We ran r²SCAN on Mg3Rh4Sc [R-3m] and found that its net spin moment is 0.00 μ_B/atom. We ran r²SCAN on type-I clathrate Ba4Si23 and found that its net spin moment is 0.00 μ_B/atom. We ran r2SCAN+rVV10 on SeTeY [Cmcm] and found that its net spin moment is 0.00 μ_B/atom. We ran r2SCAN+rVV10 on Ga2GeLi2S6 [Fdd2] and found that its net spin moment is 0.00 μ_B/atom. When Ni7PdGe8 [P-1] is calculated with r²SCAN, the net spin moment is 0.00 μ_B/atom. We ran r²SCAN on Cu4ErGe2 [P42/mnm] (remark: 4f moments left out) and found that its net spin moment is 0.00 μ_B/atom. We ran r²SCAN on Hg3La [P63/mmc] and found that its net spin moment is 0.00 μ_B/atom. When Se3Sn2Tl [P-3m1] is calculated with r2SCAN+rVV10, the net spin moment is 0.00 μ_B/atom.